Calculated properties

r2SCAN meta-GGA run on InAlSi₂O₆ in C2 finished: volume = 17.4 Å³ per atom